Computed values

formula  case  theory  transition-state Bader charge of the reacting Y atom [e]  transition-state Bader charge of the reacting F atom [e]  transition-state Bader charge of the reacting B atom [e]  transition-state Bader charge of the reacting Cl atom [e]
fluorinated bixbyite Y2O3(111) with 3.1 F/nm²  ligand transfer F* + BCl3 → Cl* + BFCl2, which hands Cl to a top Y atom (originally bonded to 3 O and 3 F), in-plane supercell area: 1.94 nm2  r2SCAN+rVV10  2.20  -0.89  2.19  -0.72